DFT results

Compound; Symmetry; System; Theory; Result
AgPd3Ti2; P4mm; -; r²SCAN; "reflectance at 450 nm 49 %; reflectance at 550 nm 49 %; reflectance at 633 nm 48 %; reflectance at 650 nm 47 %"
CrTa4; I4/m; -; r²SCAN; "principal component of the electric field gradient at the tantalum site -1.15 ×10²¹ V/m²; EFG asymmetry (Ta) 0.27; modulus of the tantalum nuclear quadrupole coupling e²Qq/h 88.1 MHz; highest zero-field quadrupole resonance frequency of the Ta nuclei 18.7 MHz; principal component of the electric field gradient at the chromium site -1.02 ×10²¹ V/m²; EFG asymmetry (Cr) 0.00"
Ca6OSn2; P-3m1; 119Sn Mössbauer spectrum; r²SCAN; "Sn isomer shift δ (vs. CaSnO3 or SnO2) 1.71 mm/s; QS(Sn) -0.31 mm/s; principal component of the electric field gradient at the tin site 3.80 ×10²¹ V/m²; EFG asymmetry (Sn) 0.00"
Ce2N6PuSr3; C2/m; -; r²SCAN; "on-site magnetic moment m_Ce 0.08 Bohr magnetons; on-site magnetic moment m_Pu 3.65 Bohr magnetons"